Computed values

crystal & symmetry & system & method & remark & result \\
\hline
O-covered Al(111) at a coverage of 3.6 O atoms/nm², starting from the clean surface & - & 0.83 nm² slab cell & RPBE//r²SCAN+rVV10 & r2SCAN+rVV10 missed its lab check on level shifts & surface work function 3.95 eV; Φ(modified) − Φ(unmodified) -0.07 eV \\
CH₂C(CH)CH₂O(ads) → CH₂C(C)CH₂O(ads) + H(ads) on the Ru(101̄5) surface & - & - & RPBE//rev-vdW-DF2 & - & forward barrier Ea,fwd, referenced to the adsorbed reactant 0.07 eV \\
a-SiO₂ (4.1 OH/nm²) & - & etch step (*O)SiCl3 + HF(g) → *OH + SiCl3F(g) (HF breaking the last Si-O back bond; once the site has reacted with 2 HCl), reacting Si: initial d(Si-O) = 1.61 Å, d(Si-Cl) = 2.01, 2.03, 2.04 Å, 1.61 Å bond broken, 1.45 nm² supercell & HSE06-D3(BJ)//r²SCAN+rVV10 with a ωB97M-V cluster correction & r2SCAN+rVV10 missed its lab check on barriers; one patch of a glass that a learned potential made; one site of one small amorphous model; the surface is metastable, as it has a lower form & barrier height ΔE‡ above the adsorbed pre-reaction complex 1.50 eV; E(TS) − E(separated reactants) 0.89 eV; backward barrier from the surface-bound products 1.26 eV \\
SiFI(a) → SiF(a) + I(a) on the Si-terminated (111) face of TiSi₂, Strukturbericht C54 & - & - & harmonic transition-state theory on r²SCAN+rVV10//rev-vdW-DF2 & the same calculation in rev-vdW-DF2 missed its lab check on barriers; the saddle has no imaginary mode on a rigid slab & decadic logarithm of the forward rate coefficient in s⁻¹ at 200 °C 7.8; decadic logarithm of the forward rate coefficient in s⁻¹ at 300 °C 8.6; decadic logarithm of the forward rate coefficient in s⁻¹ at 400 °C 9.2; log10 of the reverse rate constant in s⁻¹ at 300 °C, per site at unit coverages 8.8 \\
IGZO (InGaZnO₄) & P2/m, monoclinic & aluminum substituting for zinc, Ga and Zn ordered in rows, charge +1, Cs symmetry, local vibrational mode: the 2nd highest of 2 & r2SCAN & its lab check passed, but had no case like this; may lie within the host's longitudinal optical band & harmonic vibrational frequency 723 1/cm \\
a-Ga-Zn-O (cation ratio Ga:Zn = 2:1) & - & random atom, defectless & r²SCAN ΔSCF & not checked against measurements; a learned potential made the glass & average Ga 2p binding energy shift of 4 sites with respect to the Ga average in the defect-free film -0.16 eV; Ga 2p binding energy minus its mean over Ga atoms in the defect-free film, lowest of 4 sites -0.49 eV; Ga 2p core-level shift (CLS) from the mean Ga 2p BE of the defect-free film, maximum across 4 sites 0.27 eV; 1σ of the Ga 2p CLS (N = 4 sites) 0.31 eV; average O 1s binding energy shift of 16 sites with respect to the O average in the defect-free film -0.09 eV; O 1s binding energy minus its mean over O atoms in the defect-free film, lowest of 16 sites -0.77 eV \\
pre-reactive complex for the silylation reaction ScBr₃ + SiH₄ → Sc(SiH₃)Br₂ + HBr in the gas phase & - & in the singlet electronic state & ωB97X-D3(BJ) & - & Sc-Br bond length (bond that breaks during the reaction) 2.42 angstrom; Mayer bond index of the Sc-Br bond that the reaction cleaves 1.12; H-Si bond length (bond that breaks during the reaction) 1.52 angstrom; Mayer bond index of the H-Si bond that the reaction cleaves 0.71; Sc-Si internuclear distance for the bond formed in going from reactants to products 3.12 angstrom; Sc–Si Mayer BO (bond made in the reaction) 0.22 \\
isolated Na atom on unsupported graphene with a tetravacancy centred on one C site, its three neighbours also missing & - & - & rev-vdW-DF2 on r²SCAN+rVV10 geometries & not checked against measurements; leaving the opening costs more & trans-sheet penetration energy barrier measured from the as-landed position 0.85 eV \\
acid-promoted hydrolysis of the Zr–N linkage in Zr(OH)₃-NHZr(OH)₃, a molecular model of surface-oxidised zirconium nitride, by H₃O⁺ in the aqueous phase & - & 3 additional explicit water molecules, 1 M etchant, hydrolysis & PBE0-D3(BJ)/SMD//B3LYP-D4 & this method missed its lab check; no saddle was found, so a constrained structure stands in for it; includes the metal's uptake of water; the metal may hold too few waters; forms with a further bridge, which can be much lower, were left out & Gibbs free energy of activation for Zr–N bond cleavage at 25 °C relative to the separated reactants -94.3 kJ mol⁻¹ \\
the reaction MoH2Cp2* → MoH2(cyclo[CCHCHCHCH])(Cp)* + H* on Mo(110) precovered with 11.4 NH per nm² & - & 1.75 nm² cell & r²SCAN+rVV10//rev-vdW-DF2 & the same calculation in rev-vdW-DF2 missed its lab check on clean surfaces' barriers; the layer rearranges into a higher form than its reference, and a lower one may exist; the barrier may be too low, as DFT didn't follow the whole path; it binds differently on the clean surface & ΔEa,app (covered − clean), with gas-phase reference states 4.62 eV \\
slab model of the orthorhombic Pca21 HfO₂ (101) surface (free-standing, 8 cation layers) & - & c-axis polarization, per 36 Å² cell: 1 extra F⁻ on the positive side, 1 F in place of O on the negative side & r²SCAN+rVV10 & not checked against measurements & film-center polar displacement along the bulk polar direction divided by the bulk polar displacement 108 %; in-plane polar displacement of cations relative to anions at the film centre (magnitude) 0.208 angstrom; polar displacement Δz (cation minus anion) in the central layers of the slab, toward the positive surface 0.229 angstrom \\
4H-silicon carbide & - & nitrogen-hydrogen pair (Nᵢ–Hᵢ), 4H polytype, charge +1, spin 1/2, about Cs symmetry, nucleus: Si with 4 C at 1.84 to 1.88 Å, 2.65 Å from the atom with the most spin, mean of 2 alike & PBEsol on HSE06 geometries & - & spin density integrated over the atom's Voronoi cell 0.046 electrons \\
face-centered cubic barium metal & - & r2SCAN-relaxed structure & r²SCAN + Boltzmann transport with a constant mean free path & not checked against measurements; the lattice has imaginary phonons at 295 K in one or more functionals & transverse Lorentz-force magnetoresistance Δρ/ρ (mean over three axes, B × MFP = 100 T nm) 4.1 %; transverse Lorentz-force magnetoresistance Δρ/ρ (mean over three axes, B × MFP = 1000 T nm) 140 %; three-axis-averaged longitudinal orbital magnetoresistance at Bλ = 100 T·nm 4.0 %; three-axis-averaged longitudinal orbital magnetoresistance at Bλ = 1000 T·nm 89 % \\
gaseous MoO2Cl(OEt) & - & name: chloro(ethoxo)dioxomolybdenum & ωB97M-V//ωB97X-D3(BJ) & - & energy change of the anion on relaxation from the neutral geometry -0.92 eV \\
aqueous-phase acidic hydrolysis of the silicon–nitrogen bond by H₃O⁺ in silicon nitride modeled as the Si(NH₂)F₂-NH₂ cluster & - & 1 M etchant, 3 more waters treated explicitly, associative channel & r²SCAN-D4/SMD//B3LYP-D4 & this method missed its lab check & G(reactant complex) − G(separated reactants) at 25 °C 25.6 kJ mol⁻¹; ΔG(INT1, adduct) at 25 °C relative to separated reactants -21.7 kJ mol⁻¹; relative Gibbs energy of TS2 (hydrogen transfer, 25 °C, separated reactants as zero) -27.1 kJ mol⁻¹; ΔG of the second intermediate vs. separated reactants (adduct, 25 °C) -33.4 kJ mol⁻¹; relative Gibbs energy of intermediate 3 (adduct, 25 °C, separated reactants = 0) -34.4 kJ mol⁻¹; G(INT4, adduct) − G(separated reactants) at 25 °C -74.9 kJ mol⁻¹ \\
hydroxylated α-Al₂O₃(0001) surface (15.3 bridging OH nm⁻²) & - & reaction O-AlMe(OiPr)* → O-AlMe(OH)* + MeCH=CH2 (alkene elimination; following O-H* + AlMe2(OiPr) → O-AlMe(OiPr)* + CH4; the grafted Al is bonded to one O and one OH of the surface), in-plane supercell area 1.37 nm² & r²SCAN+rVV10 & - & shorter of the two new O-H bond distances in the product 0.96 angstrom; d(O–H) in the product (longer of the two new bonds) 0.98 angstrom \\
surface reaction CH₃C(CH₃)NC_ads → CH₃C(CH₂)NC_ads + H_ads on NiSi(111), Ni/Si termination & - & - & RPBE//rev-vdW-DF2 & - & forward barrier Ea,fwd, referenced to the adsorbed reactant 1.61 eV \\
amorphous In-Ga-Zn-O (In:Ga:Zn = 3:1:1) & - & In atom (neighbours O at 2.06, 2.11, 2.14, 2.16 and 2.20 Å; nearest metal In at 3.20 Å; 4.74 Å from the defect) at an O vacancy (charge +1; the missing O was bonded to 3 In and 1 Ga; nearest metals In at 1.9 Å, Ga at 2.0 Å, In at 2.7 Å, In at 2.7 Å and In at 3.6 Å) & HSE06 on r²SCAN geometries & not checked against measurements; a learned potential made the glass; this method's Ga and In couplings were 30 to 70% too small in two measured radicals; the isotropic part lacks core polarization; this form is never the stable one in HSE06 & ¹¹⁵In isotropic hyperfine coupling constant 74.6 MHz; ¹¹⁵In hyperfine coupling tensor principal component (smallest in magnitude) 72.2 MHz; ¹¹⁵In hyperfine interaction along the principal axis of second-strongest coupling 72.6 MHz; A_max(¹¹⁵In) (hyperfine principal value of largest magnitude) 79.2 MHz \\
CHC adlayer on the Al-terminated Al₃Ta (110) facet & - & slab cell with a surface area of 1.4 nm² & rev-vdW-DF2 & - & φ (coverage 0.7 nm⁻²) 3.91 eV; average net Bader charge on each adsorbate at 0.7 nm^-2 -1.97 e \\
Al₆Re intermetallic & Cmcm, orthorhombic & rhenium vacancy & r2SCAN & not checked against measurements; a lower path may exist; may not be converged with the cell's size & ΔVm (c axis) 4.4 Å3; harmonic TST attempt frequency (Vineyard) for hops along c 320 THz; absolute value of the imaginary vibrational frequency at the transition state for the jump along the c axis 1.9 THz \\
ZnO (P63mc) with Zr on 2.08% of the Zn sites (8.8×10²⁰ cm⁻³) & - & periodic array of neutral dopants, at the undoped r2SCAN lattice, no spin-orbit coupling & HSE06 on r²SCAN geometries & not checked against measurements & shift of the valence band maximum on doping, referenced to the host atomic cores -0.022 eV; unfolded weight at the valence band edge Ev 87 %; projection of the VBM state onto Zr 0.1 %; doping-induced conduction band edge shift (aligned at the host cores) -0.197 eV; spectral weight retained by the conduction band edge 98 %; Zr-projected weight of the conduction-band edge 0.9 % \\
the gas-phase reaction GaCl3(OMe2) → GaCl3 + Me2O & - & - & PBE0-D3(BJ) & - & Ga-O bond length to the leaving ligand in the reactant 2.038 angstrom; total bond order to the leaving ligand (Wiberg-Mayer analysis) 0.35; relaxed force constant of the breaking bond 99 N/m; net charge on the dissociating ligand in the undissociated reactant from Bader analysis 0.08 e; electronic dissociation energy to unrelaxed fragments 132 kJ mol⁻¹ \\
clean germanium-terminated silicon (001) surface, 2×1 & - & reaction Bi (second layer) + Ge (top layer) → Bi (top layer) + Ge (second layer) (direct exchange between the top two layers; the two bonded atoms swap places directly, with no adatom or vacancy to help), in-plane supercell area 2.36 nm² & RPBE//r²SCAN+rVV10 & not checked against measurements & energy of reaction -1.02 eV \\
gaseous Nb(NtBu)H2 & - & name: (tert-butylimido)dihydridoniobium & PBE0-D3(BJ)//ωB97X-D3(BJ) & not checked against measurements & vertical ionization energy 7.13 eV; electron affinity at the fixed neutral geometry 0.51 eV; adiabatic electron affinity (AEA) 1.06 eV; first VDE of the corresponding monoanion 1.56 eV \\
monoclinic (P21/c) Hf0.5Zr0.5O2 with Sc on 6.25% of the cation sites and compensating vacancies on 1.56% of the O sites & - & clamped to the polar phase's (001) plane at +3% biaxial strain, in its own lowest orientation, one quasi-random Hf15Zr15Sc2O63 cell & PBEsol & not checked against measurements & ΔE relative to the polar Pca2_1 film -118.2 meV per formula unit \\
a-In-Ga-O (cation ratio In:Ga = 1:2) & - & Ga atom (bonded to 5 O; 3.68 Å from the defect) at interstitial H (charge -1; as a hydroxyl; nearest metals In at 2.6 Å, In at 2.7 Å, Ga at 2.9 Å, Ga at 3.0 Å and Ga at 3.2 Å) & HSE06 on r²SCAN geometries & such values missed their lab check; a learned potential made the glass; metals trap two of the electrons, and in HSE06 such forms are almost never as stable as charge +1; includes a lasting rearrangement of the glass & C_Q(⁷¹Ga) 15.5 MHz \\
atomic F adsorbed on fluorinated monoclinic ZrO2(001), with 7.5 bridging F per nm² & - & areal density of adsorbates: 0.93 nm⁻² & RPBE-D3//r²SCAN+rVV10 & not checked against measurements & adsorption energy, negative when adsorption is favourable -1.92 eV; ΔE_ads relative to ½ F₂(g) -0.94 eV \\
2-atom silver cluster supported on monolayer HfS₂ in the 1T phase & - & most stable structure that is 3D or stands on the surface & r²SCAN+rVV10 & - & d_min(Ag-Ag) in the cluster 2.57 angstrom; shortest interatomic distance to S in the surface 2.70 angstrom; sum of the Bader charges of the cluster atoms 0.19 e; cluster-projected net spin moment, Hirshfeld scheme 0.2 μ_B; adhesion energy from a single-point free-cluster reference at the supported geometry (positive if bound) 0.91 eV \\
vapor-phase elimination of atomic F from BiF₃ to give BiF₂ & - & - & PBE0-D3(BJ)//ωB97X-D3(BJ) & not checked against measurements & ΔE_diss(0 K) 4.30 eV \\
amorphous In-Ga-Zn-O (In:Ga:Zn = 2:3:1) & - & Ga atom (bonded to 4 O at 1.82 to 1.90 Å) (the higher in coupling of 2 such), quenched structure 1, no defects & HSE06 on r²SCAN geometries & such values missed their lab check; a learned potential made the glass & C_Q(⁷¹Ga) 14.2 MHz \\
clean (0001) surface of Co & - & reaction MoCl3* → MoCl2* + Cl* (further dissociation; following MoCl5 → MoCl4* + Cl* and then MoCl4* → MoCl3* + Cl*; the grafted Mo is bonded to five Co of the surface), in-plane supercell area 0.84 nm² & transition-state theory on RPBE//r²SCAN+rVV10 & not checked against measurements; the reference surface isn't in its lowest form & log₁₀ of the first-order rate constant for crossing the barrier from the start of the path, in s⁻¹, at 100 °C 10.8; log₁₀ of the first-order rate constant for crossing the barrier from the start of the path, in s⁻¹, at 200 °C 11.2; log₁₀ of the first-order rate constant for crossing the barrier from the start of the path, in s⁻¹, at 300 °C 11.5; log₁₀ of the first-order rate constant for crossing the barrier from the start of the path, in s⁻¹, at 400 °C 11.7 \\
cubic diamond (carbon) & - & substitutional manganese, most stable geometry for each charge state & r2SCAN & - & isotropic elastic dipole in charge state -1 with the Fermi level at the VBM (positive for lattice expansion) 25.6 eV \\